Calculated properties

[LAK] CoNiCu2 [I-4m2]: total magnetic moment per atom = 0.6 μB per atom